{"compound": "AlMe2(OiPr) adsorbed on bare W(110)", "system": "coverage 0.88 per nm², intact", "method": "vdW-DF2", "remark": "the same calculation in r2SCAN+rVV10 missed its lab check; counts from the monomer, though the vapour can be largely dimers; at best metastable, as a reacted form is lower in r2SCAN+rVV10", "adsorption energy (negative if bound) [eV]": -1.67}
{"compound": "SiH(NMe2)3 adsorbed on amorphous SiO2 with 4.1 OH per nm²", "system": "0.69 intact molecules per nm²", "method": "ωB97M-V//r²SCAN+rVV10", "remark": "the same calculation in r2SCAN+rVV10 missed its lab check; one small patch, and a learned potential made the glass; the surface is metastable, as it has a lower form", "adsorption energy (negative if bound) [eV]": -1.24}
{"compound": "atomic H adsorbed on Ge(111), with one H on each top Ge atom", "system": "at an adsorbate coverage of 0.80 per square nanometre", "method": "r²SCAN+rVV10", "remark": "not checked against measurements; at best metastable, as a reacted form is lower in r2SCAN+rVV10; a bond of the surface opens", "adsorption energy (negative if bound) [eV]": -0.84, "adsorption energy with respect to 1/2 H₂(g) [eV]": 1.50}
{"compound": "O2 adsorbed on N/Ti-terminated TiN(100)", "method": "RPBE//rev-vdW-DF2", "remark": "the same calculation in rev-vdW-DF2 missed its lab check", "adsorption energy E_ads (negative = bound) [eV]": -2.40, "reaction energy of formation from gaseous H₂O and gaseous H₂ [eV]": 2.32}
{"compound": "HfCl₄ on GaN(101̄0) where each outermost Ga holds one OH and each outermost N holds one H", "system": "1.01 intact molecules per nm²", "method": "ωB97M-V//r²SCAN+rVV10", "remark": "not checked against measurements", "adsorption energy (negative if bound) [eV]": -2.72}
{"compound": "NiCp2 adsorbed on bare RuAl(110)", "system": "1.00 intact molecules per nm²", "method": "r²SCAN+rVV10", "remark": "this method missed its lab check; partly dissociated, with a bond stretched by over 18%", "adsorption energy (negative if bound) [eV]": -3.17}
{"compound": "hydroxylated monoclinic HfO₂(1̄11) (2.3 terminal OH and 2.3 bridging OH per nm²) with adsorbed ZrCl₄", "system": "0.76 intact molecules per nm²", "method": "RPA@PBEsol//r²SCAN+rVV10", "remark": "not checked against measurements; at best metastable, as a reacted form is lower in r2SCAN+rVV10; a bond of the surface opens", "adsorption energy (negative if bound) [eV]": -2.78}
{"compound": "CHF₃/AlN(0001) with NH₂ and NH₃ on the top-layer Al atoms in a 3:1 ratio", "system": "1.00 intact molecules per nm²", "method": "HSE06-D3//r²SCAN+rVV10", "remark": "not checked against measurements; the slab has an unscreened polarization field", "adsorption energy (negative if bound) [eV]": -0.22}